Computed values

crystal; system; method; remark; result
gaseous SbHF2⁺; doublet, rearranged, cation of: difluorohydridoantimony; ωB97X-D3(BJ); -; zero-point energy 0.353 eV
gaseous BH3(NCMe)⁺; doublet, cation of: (acetonitrile)trihydridoboron; ωB97X-D3(BJ); -; zero-point energy 2.035 eV
gaseous ZrCl4(CO); name: carbonyltetrachlorozirconium; ωB97X-D3(BJ); -; "zero-point energy 0.334 eV; lowest harmonic wavenumber 53 cm-1; highest harmonic wavenumber 2299 cm-1"
gaseous CuI; name: copper monoiodide; ωB97X-D3(BJ); -; "zero-point energy 0.017 eV; harmonic wavenumber 268 cm-1"
gaseous SnCl2I2; name: dichlorodiiodotin; ωB97X-D3(BJ); -; "zero-point energy 0.106 eV; lowest harmonic wavenumber 55 cm-1; highest harmonic wavenumber 406 cm-1"
gaseous Ru(CO)(NH3)⁻; doublet, anion of: ammine(carbonyl)ruthenium; ωB97X-D3(BJ); -; "zero-point energy 1.202 eV; highest harmonic wavenumber 3572 cm-1"
gaseous HfCl2(NH2); name: amidodichlorohafnium; ωB97X-D3(BJ); -; "zero-point energy 0.724 eV; lowest harmonic wavenumber 55 cm-1; highest harmonic wavenumber 3647 cm-1"
gaseous FeBr(CO)3⁺; quintet, cation of: bromotricarbonyliron; ωB97X-D3(BJ); -; "zero-point energy 0.621 eV; lowest harmonic wavenumber 37 cm-1; highest harmonic wavenumber 2342 cm-1"
gaseous WO2Me⁺; singlet, cation of: methyldioxotungsten; ωB97X-D3(BJ); -; "zero-point energy 1.152 eV; lowest harmonic wavenumber 137 cm-1; highest harmonic wavenumber 3171 cm-1"
gaseous PhSH⁺; doublet, cation of: benzenethiol; ωB97X-D3(BJ); -; zero-point energy 2.752 eV
gaseous WClBr2⁻; quintet, anion of: dibromochlorotungsten; ωB97X-D3(BJ); -; zero-point energy 0.060 eV
gaseous AlMe2(NCO)⁺; doublet, cation of: (isocyanato)dimethylaluminium; ωB97X-D3(BJ); -; zero-point energy 2.275 eV
gaseous HfClBr; name: bromochlorohafnium; ωB97X-D3(BJ); -; zero-point energy 0.040 eV
gaseous V(SH)⁻; quartet, anion of: (sulfanyl)vanadium; ωB97X-D3(BJ); -; zero-point energy 0.214 eV
gaseous Ir(CO)3(NO); name: tricarbonyl(nitrosyl)iridium; ωB97X-D3(BJ); -; zero-point energy 0.887 eV
gaseous RhBr(CO); name: bromo(carbonyl)rhodium; ωB97X-D3(BJ); -; "zero-point energy 0.233 eV; lowest harmonic wavenumber 54 cm-1; highest harmonic wavenumber 2194 cm-1"
gaseous TeCl3⁺; singlet, cation of: tellurium trichloride; ωB97X-D3(BJ); -; zero-point energy 0.110 eV
gaseous YFCl2⁺; doublet, cation of: dichlorofluoroyttrium; ωB97X-D3(BJ); -; zero-point energy 0.106 eV
gaseous MoCpMe(CO)3⁻; doublet, rearranged, anion of: tricarbonyl(cyclopentadienyl)(methyl)molybdenum; ωB97X-D3(BJ); -; zero-point energy 3.986 eV
gaseous Ga(EtCp)Me2⁺; doublet, rearranged, cation of: (ethylcyclopentadienyl)dimethylgallium; ωB97X-D3(BJ); -; zero-point energy 5.765 eV
gaseous HfF4(PMe3)⁻; doublet, anion of: tetrafluoro(trimethylphosphine)hafnium; ωB97X-D3(BJ); the ion is at best metastable; zero-point energy 3.294 eV
gaseous RuF(NH2); name: amidofluororuthenium; ωB97X-D3(BJ); -; "zero-point energy 0.698 eV; lowest harmonic wavenumber 94 cm-1; highest harmonic wavenumber 3668 cm-1"
gaseous MnMe(CO)4⁻; doublet, anion of: tetracarbonyl(methyl)manganese; ωB97X-D3(BJ); -; zero-point energy 1.879 eV
gaseous AlH(OtBu)⁺; singlet, rearranged, cation of: (tert-butoxo)hydridoaluminium; ωB97X-D3(BJ); -; zero-point energy 3.618 eV